Simulation summary

Ag2Be2SnS5 (silver beryllium tin sulfide) (space group P2/m) by r2SCAN+rVV10 => net magnetic moment μ 0.00 μ_B/atom
CaAg2S2 (space group I41/amd) by r2SCAN => average volume per atom 21.6 Å³ per atom